Within GGA-PBE, Ba$_2$LaNbO$_6$ (C2/m, No. 12) (-1.5% axial strain in the [001] direction) is found to have an E$_{strained}$ − E$_{unstrained}$ of 1.775 meV per atom and a uniaxial stress (tension positive) of -2.231 GPa.
ScGe$_2$NbO$_6$ (Amm2, No. 38) (-1% equibiaxial strain in (001)) was studied in GGA-PBE, where its E$_{strained}$ − E$_{unstrained}$ equals 1.705 meV per atom and its average in-plane stress (tensile positive) equals -1.782 GPa.
ZnSnO3 (R3m) (+2.4% biaxial strain in the (0001) plane, other dimensions held) was studied in LDA, where its E$_{strained}$ − E$_{unstrained}$ equals 15.06 meV per atom and its average in-plane stress (tensile positive) equals 8.651 GPa.
3R-MoSe2 (R3m) (+2% biaxial strain in the (0001) plane, other dimensions held) was studied in PBE+D3(BJ), where its E$_{strained}$ − E$_{unstrained}$ equals 10.39 meV per atom and its average in-plane stress (tensile positive) equals 4.222 GPa.
Within LDA, BaPbO$_3$ (Imma, No. 74) (under uniaxial strain of -1.5% in the [100] direction, other dimensions fixed) is found to have an E$_{strained}$ − E$_{unstrained}$ of 2.599 meV per atom and a uniaxial stress (tension positive) of -3.320 GPa.
Within r²SCAN, SnSi$_2$Ge$_3$ (P3m1, No. 156) (-1% axial strain in the [0001] direction) is found to have an E$_{strained}$ − E$_{unstrained}$ of 1.132 meV per atom and a uniaxial stress (tension positive) of -1.535 GPa.
Within rigid-ion Morse (force field), MgCoO$_2$ (Pmn2$_1$, No. 31) (+2% equibiaxial strain in (010)) is found to have an E$_{strained}$ − E$_{unstrained}$ of 3.592 meV per atom and an average in-plane stress (tensile positive) of 2.438 GPa.
Pb5Se3Te2 (C2/m) (-1.6% biaxial strain in the (0001) plane) was studied in r²SCAN, where its E$_{strained}$ − E$_{unstrained}$ equals 3.655 meV per atom and its average in-plane stress (tensile positive) equals -1.156 GPa.
Within AM05, Ag$_3$Sb (P-6m2, No. 187) (-1% equibiaxial strain in (0001)) is found to have an E$_{strained}$ − E$_{unstrained}$ of 1.689 meV per atom and an average in-plane stress (tensile positive) of -1.554 GPa.
In$_4$GaAl$_3$N$_8$ (Cm, No. 8) (+0.5% equibiaxial strain in (001)) was studied in PET-OMat-S (machine-learned potential), where its E$_{strained}$ − E$_{unstrained}$ equals 0.589 meV per atom and its average in-plane stress (tensile positive) equals 1.371 GPa.
Within GGA-PBE, NaNO$_2$ (Imm2, No. 44) (under uniaxial strain of +2% in the [010] direction, other dimensions fixed) is found to have an E$_{strained}$ − E$_{unstrained}$ of 0.636 meV per atom and a uniaxial stress (tension positive) of 1.131 GPa.
ordered Hf$_{0.75}$Zr$_{0.25}$O$_2$ (P-4m2, No. 115) (-1.6% equibiaxial strain in (100)) was studied in GGA-PBEsol, where its E$_{strained}$ − E$_{unstrained}$ equals 5.835 meV per atom and its average in-plane stress (tensile positive) equals -5.372 GPa.
Within GGA-PBE, LiAg$_2$ (P-62m, No. 189) (-3.6% axial strain in the [1-100] direction) is found to have an E$_{strained}$ − E$_{unstrained}$ of 4.334 meV per atom and a uniaxial stress (tension positive) of -2.010 GPa.
ordered Hf$_{0.5}$Zr$_{0.5}$O$_2$ (P2$_1$, No. 4) (-1.2% equibiaxial strain in (001)) was studied in PET-OMAD-S (machine-learned potential), where its E$_{strained}$ − E$_{unstrained}$ equals 3.836 meV per atom and its average in-plane stress (tensile positive) equals -4.572 GPa.
Ba$_2$TiSnO$_6$ (P4/mmm, No. 123) (+2% axial strain in the [001] direction) was studied in rigid-ion Morse (force field), where its E$_{strained}$ − E$_{unstrained}$ equals 2.760 meV per atom and its uniaxial stress (tension positive) equals 3.232 GPa.
CoZnO$_2$ (P3m1, No. 156) (+0.75% equibiaxial strain in (0001)) was studied in PET-OMat-S (machine-learned potential) (remark: not the ground state), where its E$_{strained}$ − E$_{unstrained}$ equals 0.957 meV per atom and its average in-plane stress (tensile positive) equals 1.614 GPa.
Ta$_2$Mo$_2$S$_5$Se$_3$ (Pm, No. 6) (sheared by +1.5% between the [100] and [010] axes) was studied in PBE+D3(BJ), where its E$_{strained}$ − E$_{unstrained}$ equals 0.955 meV per atom and its shearing stress equals 1.081 GPa.
Within GGA-PBE, TiCoSi (Pnma, No. 62) (-3% axial strain in the [010] direction) is found to have an E$_{strained}$ − E$_{unstrained}$ of 7.608 meV per atom and a uniaxial stress (tension positive) of -5.705 GPa.
Within PET-OMat-S (machine-learned potential), HfSnS$_3$O (Cm, No. 8) (+1.2% axial strain in the [010] direction) is found to have an E$_{strained}$ − E$_{unstrained}$ of 1.016 meV per atom and a uniaxial stress (tension positive) of 1.290 GPa.
Within GGA-PBEsol, Na$_3$Cu$_5$O$_4$ (Cm, No. 8) (-2.4% equibiaxial strain in (001)) is found to have an E$_{strained}$ − E$_{unstrained}$ of 4.113 meV per atom.
Ba2SrTi3O9 (Cmmm) (-1.2% uniaxial strain along [010]) was studied in GGA-PBE, where its E$_{strained}$ − E$_{unstrained}$ equals 1.575 meV per atom and its uniaxial stress (tension positive) equals -3.306 GPa.
Within GGA-PBEsol, BaSrTi$_2$O$_6$ (P4/mmm, No. 123) (under uniaxial strain of +1% in the [001] direction, other dimensions fixed) is found to have an E$_{strained}$ − E$_{unstrained}$ of 1.129 meV per atom and a uniaxial stress (tension positive) of 3.152 GPa.
Within revTPSS, SnSi$_2$C$_3$ (P3m1, No. 156) (-2% equibiaxial strain in (0001)) is found to have an E$_{strained}$ − E$_{unstrained}$ of 13.84 meV per atom and an average in-plane stress (tensile positive) of -8.876 GPa.
α-ThSi2-type LaSi$_2$ (sheared by +6.75% between the [110] and [001] axes) was studied in MACE-MPA-0 (machine-learned potential), where its E$_{strained}$ − E$_{unstrained}$ equals 15.23 meV per atom and its shearing stress equals 3.352 GPa.